## (10-11) trigonal MgAl2 surface (P-3m1), thickness t = 10.1 Å
PBEsol results
γ_surf: 0.8 J/m²

## (11-20) hexagonal ordered Hf0.5Zr0.5 surface (P-6m2), thickness t = 6.3 Å
PBEsol results
γ_surf: 1.9 J/m²

## (010) orthorhombic WMoC surface (P2_12_12), thickness t = 10.5 Å
PET-OMat-S (machine-learned potential) results
γ_surf: 3.0 J/m²

## (110) tetragonal RuCoSi2 surface (P4/mmm), thickness t = 8.2 Å
WC results
remark: doubtful: it includes the strain energy of another functional's geometry
γ_surf: 1.4 J/m²